DFT results

At the PET-OMAD-S (machine-learned potential) level, Ti3CoPt2Si3 in P3m1 (+1% biaxial strain in the (0001) plane) shows an energy relative to the unstrained cell of 1.623 meV/atom and a mean in-plane stress, positive in tension of 1.684 GPa.
According to PET-OMat-S (machine-learned potential), Pd6Cu2Zn in Fmmm has a shear modulus (Hill average) of 47.65 GPa, a Young's modulus (Hill average) of 129.5 GPa, a Poisson's ratio (Hill average) of 0.359, a longitudinal speed of sound in a polycrystal of 4.503 km/s, a transverse speed of sound in a polycrystal of 2.113 km/s and an elastic Debye temperature of 291.3 K.
According to TPSS, SrCaCo8Sn4 in I422 has a density of states within about 0.4 eV of the Fermi level of 1.103 states/eV per atom, a spin polarisation near the Fermi level of -52.96 % and a largest spin moment on one atom of 1.451 μB.
According to LDA, W3ZrS8 in P-6m2 (remark: without LO-TO splitting) has a highest zone-center phonon of 424 cm⁻¹.
At the PBEsol level, K2Ag2TiS4 in P2 (C222 ordering, 50% unlike pairs) shows a volume of 23 Å³ per atom.
According to r²SCAN, K2HgSiSSe3 in Cm (remark: doubtful) has a hole mass (harmonic mean over directions) of 1.073 m_e.
At the r²SCAN level, Mg2Zr2PdPtIn2 in P-4m2 shows a density of 8.235 g/cm³, a mean distance to the nearest neighbour of 2.911 Å, a lattice constant a of 4.783 Å, a lattice constant c of 6.718 Å and a mean distance from the Pt site to its 8 nearest neighbours of 2.917 Å.
According to SevenNet-l3i5 (machine-learned potential), Mg3LaZr2 in P4/mmm has a bulk modulus of 55 GPa.